DFT results

monoclinic Ir1 Li1 Nd2 O6 in No. 14 by DFT (r2SCAN) → C44 85.8 GPa, C55 59.1 GPa, C66 65.4 GPa, C15 12.7 GPa, C25 -4.6 GPa, C35 -4.3 GPa
triclinic C6H8F5NS in No. 2 by r²SCAN+rVV10 → C44 6.6 GPa, C55 7.5 GPa, C66 9.8 GPa, C14 -1.3 GPa, C15 -1.7 GPa, C16 4.6 GPa
tetragonal Al1 Fe6 Ge1 in No. 123 by DFT (r2SCAN) → C11 197 GPa, C12 143 GPa, C13 145 GPa, C33 205 GPa, C44 119 GPa, C66 120 GPa
monoclinic C12H16Cl4N2Pd in No. 12 by r²SCAN+rVV10 → C46 1.0 GPa
orthorhombic Au6 Cr1 Ga1 in No. 69 by DFT (r2SCAN) → C44 38.1 GPa, C55 24.8 GPa, C66 47.2 GPa
monoclinic Ni1 Te1 Y3 in No. 12 by r²SCAN+rVV10 → C44 31.8 GPa, C55 38.9 GPa, C66 33.4 GPa, C15 -0.5 GPa, C25 2.7 GPa, C35 10.1 GPa
C7H5NO5 in P-1 by r²SCAN+rVV10 → C45 -1.3 GPa, C46 -6.4 GPa, C56 -0.9 GPa
orthorhombic Gd2 O12 W3 in No. 60 by DFT (r2SCAN) → C11 39.8 GPa, C12 12.4 GPa, C13 14.4 GPa, C22 69.9 GPa, C23 47.9 GPa, C33 75.7 GPa